formula  symmetry  system  theory  lattice strain Δd/d_0 of the (0001) planes [%]
MgSnBr₆  R3̄  ε_biax = +3% in the (0001) plane  r²SCAN  -1.857
Pb₃Zn₂Se₅  R3m  ε_biax = +2% in the (0001) plane  r2SCAN+rVV10  -1.982
CsKPbF₆  P3m1  ε_biax = -1% in the (0001) plane  r²SCAN  1.024
Nb₂Cr₃Mo  R3̄m  ε_biax = -1% in the (0001) plane  r²SCAN  1.157
Be6S5O  P31m  +0.8% biaxial strain in the (0001) plane  r²SCAN  -0.259
MgCd₂S₃  P3m1  ε_biax = +3.6% in the (0001) plane  GGA-PBEsol  -3.125
ScInS₂  P6₃/mmc  ε_biax = -4.5% in the (0001) plane  HSE06  2.063
PtPbBiO₆  P312  ε_biax = -1.2% in the (0001) plane  r²SCAN  1.788